{"formula": "holmium manganite", "sg": "Pnma", "xc": "r2SCAN+U", "Mn site magnetic moment without 4f moments [μB]": 3.34}
{"formula": "MoVC", "sg": "P3m1", "xc": "r2SCAN", "bulk modulus [GPa]": 260}
{"formula": "SrCaMn2O6", "sg": "Pmc21", "xc": "r2SCAN+U", "avg. Bader charge (Sr) [e]": 1.61, "avg. Bader charge (Ca) [e]": 1.62, "avg. Bader charge (Mn) [e]": 2.02, "avg. Bader charge (O) [e]": -1.21}
{"formula": "Sn2Ni2TaSc", "sg": "R3m", "xc": "r2SCAN", "minimum tantalum–nickel bond distance d_min [Å]": 2.48, "minimum nickel–tin bond distance d_min [Å]": 2.53, "minimum scandium–nickel bond distance d_min [Å]": 2.63}
{"formula": "Ti6Ni7Al16", "sg": "Fm-3m", "xc": "r2SCAN", "modulus of rigidity [GPa]": 103, "Young's modulus of elasticity [GPa]": 250, "Poisson's ratio (μ)": 0.21, "ρ [g/cc]": 4.64, "bulk modulus under hydrostatic loading [GPa]": 144, "Ranganathan–Ostoja-Starzewski anisotropy index": 0.09}
{"formula": "CuPt2Fe", "sg": "Pmmm", "xc": "r2SCAN", "CIE L*": 83, "CIELAB red-green coordinate a*": -1, "CIELAB b*": -1, "C* value in CIELAB color space": 2}
{"formula": "ordered YIn0.5Al0.5", "sg": "Amm2", "xc": "r2SCAN", "absolute value of the nuclear quadrupole coupling constant of aluminum [MHz]": 3.26, "highest NQR transition frequency for Al [MHz]": 0.944}
{"formula": "Zn2AgCa", "sg": "Cmcm", "xc": "r2SCAN", "stiffness matrix element C11 [GPa]": 99.5, "stiffness matrix element C12 [GPa]": 35.5, "stiffness matrix element C13 [GPa]": 52.0, "stiffness matrix element C22 [GPa]": 92.3, "stiffness matrix element C23 [GPa]": 49.0, "stiffness matrix element C33 [GPa]": 80.1}